When an isolated sheet of In<sub>4</sub>Te<sub>2</sub>SeS is calculated with PET-OMAD-S (machine-learned potential), the in-plane ⟨Y<sub>2D</sub>⟩ is 40.76 N/m.
We ran DFT-r2SCAN on an isolated sheet of MgBr<sub>2</sub> (magnesium bromide) and found that its in-plane ⟨Y<sub>2D</sub>⟩ is 30.20 N/m.